Calculated properties

Within DD-r2SCAN, Sn_Si-V_O in alpha-quartz SiO₂ (P3₂21) (net spin 0 μB at charge 0 and 1 μB at charge -1) is found to have an acceptor level (0/−) above E_v of 8.24 eV and an acceptor level (0/−) below E_c of 2.34 eV.

Within r2SCAN+rVV10, Y-doped wurtzite AlN with Y on 16.7% of cation sites, confined to alternate (0001) planes (stress-free, Al40Y8N48 cell) (remark: this method missed its lab check) is found to have an ion-clamped dielectric constant perpendicular to c of 4.80 and an electronic contribution-only relative permittivity ε_∞,33, 3 ∥ c of 4.78.